We ran r2SCAN+rVV10 on P4Se3S3 [Pmc2_1, No. 26] and found that its volume per atom is 21.7 A^3/atom.

We ran HSE on MgSr2P2 [Cmc2_1, No. 36] and found that its volume per atom is 26.8 A^3/atom.

We ran r²SCAN on Ru2MgP [Fm-3m, No. 225] and found that its volume per atom is 12.8 A^3/atom.

When VMg6O8 [Fm-3m, No. 225] is calculated with r2SCANh, the volume per atom is 9.8 A^3/atom.

We ran r2SCANh on InZn26S27 [F-43m, No. 216] and found that its volume per atom is 19.9 A^3/atom.

When Sn2CdBeAs4 [I-4, No. 82] is calculated with r2SCAN+rVV10, the volume per atom is 24.8 A^3/atom.

When pyrochlore Zr2Pr2O7 is calculated with r²SCAN, the volume per atom is 14.1 A^3/atom.

We ran r²SCAN on Na3BrCl2 [P-3m1, No. 164] and found that its volume per atom is 23.4 A^3/atom.